Computed values

The (112̄0) surface plane of Ti₂WMoC₄ [R3m] (slab thickness = 7.6 Å) was studied in LDA, where its vacuum work function equals 4.15 eV.
The (11-20) surface of RbSbTe2 [R3m] (6.7 Å film) was studied in PBEsol, where its CBM depth below vacuum equals 3.29 eV.
Within PBEsol, Ni_Co in cobalt(III) phosphate (CoPO₄) [Pnma] (x_Ni = 25%) (remark: not the ground state; doubtful: the moment doesn't fit the electron count, so bands are partly filled on this k-mesh) is found to have a total magnetic moment per cell of 12.43 μ_B and a highest spin magnetic moment among all atomic sites of 2.854 μ_B.
Within PBEsol, O_N (site 3 of 4) in HfTi₅N₆ [P4/mmm] (1 out of 24) is found to have a density of electronic states g(E) within roughly 0.4 eV on either side of the Fermi level of 0.406 states/eV per atom.
Neutral Vac_S (next to 2 Ag, 1 Cr and 2 Ti) in AgCrTiS₄ [P2] (28 atoms per supercell) was studied in GAM, where its total magnetic moment per cell equals 12 μ_B and its highest spin magnetic moment among all atomic sites equals 3.260 μ_B.
Neutral Vac_Cd (next to 4 Se) in Cd₂SSe [Pmm2] (24 atoms per supercell) was studied in HSE06 (remark: doubtful: the moment doesn't fit the electron count, so bands are partly filled on this k-mesh), where its calculated largest spacing between adjacent energy levels near the Fermi level equals 1.200 eV, its calculated HOMO-LUMO energy gap ΔE_HL equals 0.000 eV, its total magnetic moment per cell equals 1.002 μ_B and its highest spin magnetic moment among all atomic sites equals 0.225 μ_B.
Hf4FeGa [P4/mcc] was studied in r2SCAN+rVV10, where its density of electronic states g(E) within roughly 0.4 eV on either side of the Fermi level equals 0.944 states/eV per atom.
TaPt₂SSe₅ [Cm] was studied in r2SCAN+D3(BJ), where its unit-cell edge length a equals 18.37 angstrom, its cell length b equals 3.600 angstrom and its length of lattice vector c equals 5.949 angstrom.
Ir₃Ni₇ [C2/m] was studied in PBEsol, where its Debye temperature from elastic constants equals 431.5 K.
Pb substituting for Nb (site 1 of 3) in Zr3Nb3C2N4 [P4mm] (1 in 12) was studied in SOGGA, where its density of electronic states g(E) within roughly 0.4 eV on either side of the Fermi level equals 0.340 states/eV per atom.
The (100) surface of Co2Cu5 [C2/m] (4.1 Å film) was studied in HSE06 (remark: doubtful: the cells may be in different spin or electronic states, so their differences needn't come from the stated change), where its density of electronic states g(E) within roughly 0.2 eV on either side of the Fermi level equals 0.250 states/eV per atom, its spin polarization P close to the Fermi level equals -10.23 % and its highest spin magnetic moment among all atomic sites equals 2.190 μ_B.
Within PBEsol+D3(BJ), a (11-20) film of LiSn3BiTe5 (about 9 Å thick (on the ordered crystal's own axes), with Ge for the outermost Sn) is found to have a CBM depth below vacuum of 3.99 eV.
Si_P in NiAs-type aluminum monophosphide (x_Si = 2.78%) was studied in PBEsol, where its density of electronic states g(E) within roughly 0.4 eV on either side of the Fermi level equals 0.209 states/eV per atom.
Ti₄NbGa₃ [I4/mcm] was studied in r2SCAN, where its atomic volume equals 16.4 Å3/atom.
Within r2SCAN, the (010) surface plane of Mg₂Pd₃Zn₄ [C2/m] (slab thickness = 5.9 Å) is found to have a density of electronic states g(E) within roughly 0.2 eV on either side of the Fermi level of 0.368 states/eV per atom.
Within MACE-MPA-0 (machine-learned potential), the (010) surface plane of FeNi₅ [Cmmm] (slab thickness = 10.4 Å) is found to have an E_surf of 2.35 J/m2.